HSEsol+SOC predicts that the (001) surface of KGeTe3 (P-1) (13.0 Å film) has a calculated smallest direct gap of 0.976 eV.
DFT-HSE06 gives a (112̄0) surface slab of AlBaHSn (thickness t ≈ 11 Å (ordered-cell indices)) a calculated smallest direct gap of 0.926 eV.
BEEF-vdW gives Cu2HgGeS3Te (Cm) (remark: doubtful: the gap is so narrow that the bands may be crossed or inverted) a calculated smallest direct gap of 0.089 eV.
TM predicts that an atomically thin sheet of AlInS₃ (Cmc2₁) (2-layer-thick film) has a calculated smallest direct gap of 2.556 eV.
DFT-HSE06 gives the (010) surface of Sr2InNbO6 (P21/c) (8.6 Å film) a calculated smallest direct gap of 3.965 eV.
DFT-HSE06 gives the Pb₃SSe₂ (010) surface (P2₁/m) (6.4 Å thick layer) a calculated smallest direct gap of 1.494 eV.
DFT-HSE06 predicts that the Al₂Se₃ (110) surface (Imm2) (14.5 Å thick layer) has a calculated smallest direct gap of 3.174 eV. In the lab, bulk Al2Se3 (defect wurtzite, P63mc) shows a band gap of 3.1 eV (300 K).
DFT-r2SCAN predicts that the GeMg₂O₈Sn₂ (100) surface (C2/m) (10.0 Å thick layer) has a calculated smallest direct gap of 3.379 eV.